DFT results

α-cristobalite SiO2(101) with 4.9 single silanols per nm², loss peak (mostly the O-H stretch of hydrogen-bonded OH bonded to Si; the higher in wavenumber of 2 such) in the infrared difference spectrum (after less before, reacting groups only, field normal to the surface, 20 cm-1 line width) of the step O-Ru(C5H5)(CO)2* + H2O → O-Ru(OH)(CO)2* + CpH (earlier: RuCpEt(CO)2 binds at O-H and loses Et as C2H6), 1.6 nm² cell
functional: r²SCAN+rVV10
remark: not checked against measurements; the product may have lower forms
infrared intensity lost (per cell, as that of one line of the same height): 5.6 km/mol